DFT results

At the DD-PBE0 level, V_O in amorphous In-Ga-Zn-O (In:Ga:Zn = 1:1:4 at. ratio) (mean over sites, Fermi level at the conduction band minimum, against ½O2) (remark: a learned potential made the glass; not checked against measurements; some of its traps are shallow in r2SCAN, and may ionise in a larger cell) shows an E_f (q = 0) of 3.59 eV. At the r²SCAN level, Y/Ta co-substituted Pca2₁ Hf0.5Zr0.5O2 (Y on 6.25% of cation sites, Ta on 6.25% of cation sites) (zero stress, one Hf14Zr14Y2Ta2O64 SQS supercell, coherent switching path through the t-phase) (remark: not checked against measurements) shows a transition-state energy for polarization switching, relative to the initial polar state of 51.5 meV per formula unit, an energy of the switched state relative to the initial state, with the dopant sites unchanged of -4.1 meV per formula unit and a Ps = ΔP/2 along the c axis of 51.0 μC/cm2. At the HSE06+rVV10 on r2SCAN+rVV10 geometries level, Ag/1H-WSe2 monolayer with one upper-face Se monovacancy (one Ag atom, no substrate) (remark: not checked against measurements) shows a crossing barrier from the upper face to the lower face, with the landed adatom as initial state of 5.89 eV and a through-layer migration barrier for an atom landing on the lower face, relative to its landing site of 4.05 eV. At the r2SCAN-D4/SMD//B3LYP-D4 level, the aqueous cleavage of the Si-Si bond of SiF-Si under the dimer of a nine-atom cage cut from Si(100) and capped with H (a cluster model of silicon) by F⁻ (1 M etchant, 3 more waters treated explicitly, associative channel, distinct from the lowest-lying path found) (remark: this method missed its lab check; rough, as a constrained structure stands in for a saddle) shows a Gibbs free energy barrier at 25 °C (largest rise from the reactants or any preceding minimum) of 63.5 kJ/mol. According to PBEsol ΔSCF on r2SCAN+rVV10 geometries, an F atom (in C4F3; bonded to C; F-C 1.34 Å) of reacted hexafluorobutadiene (split into 3 × F (on Al and Ru) and C4F3 (on Al and Ru)) on pristine RuAl(110) (adsorbate coverage of 1.00 per nm²) (remark: its lab check passed, but had no case like this; other products may be lower) has a F 1s core-level binding energy relative to EF (calibrated against one experimental peak) of 686.26 eV. At the ωB97X-D3(BJ) level, gaseous GeCl2Br (name: bromodichlorogermyl radical) shows a Ge Hirshfeld charge of 0.35 e, a Hirshfeld partial charge on each chlorine atom of -0.13 e, a Br Hirshfeld charge of -0.09 e, a Ge Hirshfeld spin population of 0.57, a Hirshfeld spin population on each Cl atom of 0.13 and a Br Hirshfeld spin population of 0.17. At the PBEsol on r2SCAN+rVV10 geometries level, a free-standing (100) film of 8 cation layers cut from rock salt (Fm-3m) MgO (2×2 cell, with 1 × (3 O replaced by 2 N) on each face per 35 Å² cell) (remark: not checked against measurements) shows a specific surface energy (mean of both faces, relative to the crystal and free NH3 and H2O at 0 K) of 4.9 J m⁻², an energy relative to the bulk rock salt (Fm-3m) phase and free NH3 and H2O at 0 K of 664.7 meV per cation, a ΔE per 3 O → 2 N substitution (vs. bare film, NH3 in, H2O out, negative if favorable) of 8.446 eV and a magnitude of the vacuum-level offset between the two faces of 0.00 eV. According to r2SCAN+rVV10//rev-vdW-DF2, dissociation of adsorbed N2 into 2 adsorbed N atoms on W(110) (remark: the same calculation in rev-vdW-DF2 missed its lab check) has a reaction barrier measured from the adsorbed reactant of 0.43 eV and an ETS − E(gas-phase reactant) of -1.60 eV.